{"compound": "pretulite (scandium phosphate)", "system": "(110)-oriented surface, d_slab = 4.7 Å", "method": "r2SCAN+rVV10", "calculated direct band gap [eV]": 4.748}
{"compound": "rhombohedral InSbSeTe2", "space_group": "R3m, rhombohedral", "system": "2D sheet, N = 3 layers", "method": "r2SCAN+D3(BJ)", "mean nearest-neighbour (NN) spacing [Å]": 2.922, "thickness between the outermost atoms [Å]": 26.77, "average interlayer spacing [Å]": 9.997}
{"compound": "Li8Au4Ga2AsP", "space_group": "Pm", "method": "PET-OMat-S (machine-learned potential)", "modulus of rigidity (Hill average) [GPa]": 21.73, "Young's modulus (Voigt–Reuss–Hill average) [GPa]": 58.34, "frequency of the highest optical mode at Γ in the computed cell [cm⁻¹]": 404.5, "enthalpy of mixing ΔH_mix from the R3m end members Li4Au2GaAs and Li4Au2GaP [meV atom⁻¹]": 0.449}
{"compound": "SnHf2S3Se3", "system": "antimony incorporated on the selenium sublattice (Sb_Se) (site 3 of 3) in a sheet, sublattice concentration 1/9", "method": "DFT-PBE", "unit cell dimension a [Å]": 3.731, "lattice parameter b [Å]": 19.85, "thickness between the outermost atoms [Å]": 3.916, "avg. dopant–NN distance (3 neighbors) [Å]": 2.770, "areal strain based on area per atom [%]": 2.041}